Q: What does r²SCAN+rVV10 give for the reaction SH* → S* + H* (decomposition of an adsorbed fragment; the group's H moves to a surface Si atom that is two bonds from its site) at the two atoms of one dimer (Si-SH and Si-H) on otherwise clean Si₀.₅Ge₀.₅(001)-(2×1) strained to the Si lattice constant (−2.0%) (2.36 nm² cell) (remark: one random arrangement of the alloy; the reference surface relaxed to a lower form)?
A: The interatomic distance of the newly created H-Si bond in the reaction product is 1.49 Å.